compound  case  theory  remark  ECN_av(Ba)  mean distance from Ba to its bonded neighbours [Å]  mean net atomic charge of Ba from Bader analysis [e]  shortest Ba–V_O distance [Å]  average change in host bond vectors far from the dopant sites [Å]
a free-standing (001) film of 6 cation layers cut from polar orthorhombic (Pca21) ZrO2  polar axis c, 1×2 cell, with 2 × (OH⁻ added on the positive face and H⁺ added on the negative face), doped with 1 Ba for Zr and 1 O vacancy per 53 Å² cell, dopants in the outermost cation layer at the polarization's negative face  r²SCAN+rVV10  not checked against measurements; includes a lasting rearrangement of the host  6.0  2.740  1.63  2.65  0.01